Within r2SCAN+rVV10, monoclinic (P21/c) ZrO2 with Pr on 6.25% of the cation sites and compensating vacancies on 1.56% of the O sites (stress-free, one quasi-random Zr30Pr2O63 cell) is found to have an effective coordination number around Pr of 6.3, an average bond length of Pr of 2.336 Å, an effective coordination number around Zr of 6.6, an average bond length of Zr of 2.142 Å, an effective coordination number around O of 3.4 and an average bond length of O of 2.148 Å.